{"formula": "the aqueous cleavage of the Si-O bond of Si(OSiH3)(CH3)2-OSiH3 (a cluster model of a low-k organosilicate) by F⁻ with NH4⁺", "case": "3 further explicit waters, etchant at 1 mol/L, its parts already together, associative path", "xc": "B3LYP-D4/C-PCM", "remark": "this method missed its lab check", "ΔG(lower → upper point) at T = 25 °C using the barrier-determining pair from ωB97M-V [kJ mol⁻¹]": 91.9}
{"formula": "short-circuited Ru(0001)/HfO2(111)/Ru(0001) capacitor with a polar Pca2_1 film", "case": "6 cation planes thick, hcp Ru strained to fit the film, abrupt single-domain model, polarization counted from cubic fluorite, with 1/2 F added for each outermost cation at its top interface", "xc": "TASK on r2SCAN+rVV10 geometries", "remark": "not checked against measurements", "ΦBn(P↑) − ΦBn(P↓), averaged over both interfaces [eV]": -0.27}
{"formula": "a single Cr adatom on Ru(10-10)", "xc": "transition-state theory on r2SCAN+rVV10 with PBEsol's prefactor", "remark": "this method missed its lab check on barriers; the slab's magnetism may be an artefact", "rate constant k_hop(25 °C) per path, second easiest direction [s⁻¹]": 1e-05, "rate constant k_hop(100 °C) per path, second easiest direction [s⁻¹]": 0.031, "rate constant k_hop(250 °C) per path, second easiest direction [s⁻¹]": 280, "rate constant k_hop(400 °C) per path, second easiest direction [s⁻¹]": 43000}
{"formula": "amorphous In2O3 (a-In2O3)", "case": "O atom (bonded to 4 In; 2.74 Å from the defect) at an O vacancy (charge 0; the missing O was bonded to 4 In; nearest metals In at 1.9 Å, In at 2.1 Å, In at 2.3 Å, In at 2.8 Å and In at 3.9 Å)", "xc": "LAK on r2SCAN geometries", "remark": "such values missed their lab check; a learned potential made the glass; the structure isn't a minimum in HSE06; it may ionize in a larger cell", "¹⁷O C_Q [MHz]": 2.24}
{"formula": "monoclinic hafnium(IV) oxide", "case": "N_O–Y_Hf center, charge -1, spin 1/2, on the O site with 4 Hf at a mean 2.20 Å, about C1 symmetry, nucleus: O with 4 Hf at 2.12 to 2.30 Å, 2.6 Å from the atom with the most spin", "xc": "r2SCAN on HSE06 geometries", "remark": "this charge is never the stable one; in a test radical the isotropic part was over 25% off the all-electron value", "Fermi contact hyperfine coupling a_iso of ¹⁷O [MHz]": -14.8, "uniaxial hyperfine constant b of the oxygen-17 nucleus (A∥ = a + 2b) [MHz]": -6.02}
{"formula": "aluminium nitride", "case": "Li_Al–O_N center, charge -1, atom: Li with 3 N at 1.98 to 2.01 Å and 1 O at 2.18 Å, part of the defect", "xc": "DFT-r2SCAN", "QTAIM atomic charge of Li in the ground state [e]": 0.83}
{"formula": "GaAlAs2 (P-4m2) with Mg on 3.12% of the Al sites (3.4×10²⁰ cm⁻³)", "case": "ordered alloy, periodic array of neutral dopants, at the undoped r2SCAN lattice, no spin-orbit coupling", "xc": "DFT-r2SCAN", "remark": "not checked against measurements", "depth of EF below the valence-band edge for rigid undoped-host bands with the same hole count [eV]": 0.122, "electronic density of states at EF from the undoped band structure, held rigid with the same number of valence band holes [per eV per cm³]": 4.7e+21}
{"formula": "ditantalum carbide", "sg": "P-3m1, no. 164", "case": "O_i center, under 1 bar of O2, if no compound forms", "xc": "r2SCAN+rVV10 on rescaled r2SCAN geometries", "remark": "not checked against measurements; beyond the dilute limit, so only a formal value", "common logarithm of the equilibrium O-to-host atom ratio in solid solution at 100 °C": 26.6, "common logarithm of the equilibrium O-to-host atom ratio in solid solution at 400 °C": 12.5, "common logarithm of the equilibrium O-to-host atom ratio in solid solution at 800 °C": 6.1}
{"formula": "the gas-phase ligand exchange WH2Cl3 + SiH4 → WH3Cl2 + SiH3Cl", "xc": "PBE0-D3(BJ)//ωB97X-D3(BJ)", "remark": "not checked against measurements; a structure keeps a stray imaginary mode; strong spin-orbit coupling is left out", "heat of reaction ΔH at 298 K [kJ mol⁻¹]": 20.8}
{"formula": "single-layer GeTe with the SnS-type structure", "case": "in a form with the polar displacement turned along the zigzag axis, on the polar form's lattice", "xc": "DFT (LDA)", "remark": "not checked against measurements; the gap closes, so it's sensitive to the k-mesh", "total energy minus that of the polar form [meV per 4-atom cell]": 5.89}
{"formula": "reactant complex of the gas-phase oxidative addition Ru(dmbd)(CO)2 + HF → RuH(dmbd)F(CO)2", "case": "singlet; dmbd: 2,3-dimethylbutadiene", "xc": "PW6B95-D3(BJ)//ωB97X-D3(BJ)", "remark": "not checked against measurements", "relative enthalpy ΔH at 298 K (isolated reactants taken as zero) [kJ mol⁻¹]": -22.4}
{"formula": "Ni(CO)4 adsorbed on Al-terminated Ni2Al3(10-11)", "xc": "detailed balance with unit sticking on rev-vdW-DF2", "remark": "this method missed its lab check on binding energies", "lg(k_des/s⁻¹) at T = 200 °C": -3.6, "lg(k_des/s⁻¹) at T = 300 °C": 0.4, "lg(k_des/s⁻¹) at T = 400 °C": 3.2}
{"formula": "non-crystalline In–Ga–Zn oxide with [In]:[Ga]:[Zn] = 2:1:3", "case": "O atom (bonded to 1 In, 1 Ga and 2 Zn at 1.89 to 2.20 Å), defect-free, quenched sample 5", "xc": "DFT-r2SCAN", "remark": "such values missed their lab check; a learned potential made the glass", "¹⁷O C_Q [MHz]": 3.39, "EFG asymmetry parameter η": 0.69}
{"formula": "interstitial O near the interface of HfO2/SiO2 on Si(001)", "case": "2.7 Å into the amorphous SiO2 from interface 2, the first interface of SiO2 with HfO2, bonded to 2 Si at charge -1, bonded to 2 Si at charge -2", "xc": "DFT-HSE06", "remark": "one site in one model; its rebonding leaves an atom further out short of a bond; not converged with the cell's size; this method missed its lab check", "(-1/-2) charge transition level above the Si VBM [eV]": 0.88, "(-1/-2) charge transition level below the CBM of Si [eV]": 0.25, "ε(-1/-2) − E_VBM, a-SiO2 [eV]": 4.57, "Ec − E(-1/-2), amorphous SiO2 [eV]": 2.90, "ε(-1/-2) − E_VBM, a-HfO2 [eV]": 4.07, "Ec − E(-1/-2), amorphous HfO2 [eV]": 1.48}
{"formula": "H3PO4-assisted aqueous-phase reaction GeH2(OH)-GeH3 + H2O (Ge–Ge cleavage, Ge cluster model)", "case": "3 further explicit waters, etchant at 1 mol/L, direct path with no adduct", "xc": "ωB97M-V/C-PCM//B3LYP-D4", "remark": "this method missed its lab check; the change with temperature is unreliable; ωB97M-V's barriers for Ge and SiGe are far above those from measured etch rates", "lg(k/s⁻¹) per bond from Eyring theory at 80 °C and c(etchant) = 1 mol/L": -13.0, "lg(k/s⁻¹) per bond from Eyring theory at 160 °C and c(etchant) = 1 mol/L": -10.1}
{"formula": "the reaction Al(N(CH3)2)3F* → Al(N(CH3)2)2F* + N(CH3)2* on Al-terminated D023-ZrAl3(110)", "xc": "harmonic transition-state theory on optB88-vdW//rev-vdW-DF2", "remark": "the same calculation in rev-vdW-DF2 missed its lab check on barriers", "base-10 logarithm of the forward reaction rate constant in s⁻¹ at 200 °C": 9.4, "base-10 logarithm of the forward reaction rate constant in s⁻¹ at 300 °C": 10.1, "base-10 logarithm of the forward reaction rate constant in s⁻¹ at 400 °C": 10.5, "log10 of the reverse rate constant in s⁻¹ at 300 °C, per site at unit coverages": -1.0}